Calculations on the complex formed by P on the C site and vanadium on the Si site in 4H-SiC (space group P63mc, No. 186) (4H polytype, charge 0, spin 1, on the quasi-cubic site of C and the quasi-cubic site of Si, about C3v symmetry, nucleus: Si with 3 C at 1.86 to 1.88 Å and 1 P at 2.15 Å, 3.72 Å from the atom with the most spin, mean of 3 alike) with PBEsol on HSE06 geometries yield an integrated spin magnetization in the atom's Voronoi volume of 0.017 electrons.